Simulation summary

- monoclinic Cd₆ZnSTe₆ (Cm, No. 8), +0.5% (100) biaxial strain: DFT-PBEsol hole effective mass (harmonic mean over directions) 0.144 m_e, E_strained − E_unstrained 0.264 meV per atom, average in-plane stress (tensile positive) 0.376 GPa
- monoclinic Si₇C (Cm, No. 8): vdW-DF2 (remark: doubtful: it includes the strain energy of another functional's geometry) E_form 0.25 eV per atom
- tetragonal LaBiSc₂O₆ (P4/mmm, No. 123): DFT-r2SCAN me* 0.79 m_e
- tetragonal Na₂ScBiSb (P4/nmm, No. 129), +2.4% equibiaxial strain in (001), other strain components zero: PET-OMat-S (machine-learned potential) E_strained − E_unstrained 10.90 meV per atom, average in-plane stress (tensile positive) 2.101 GPa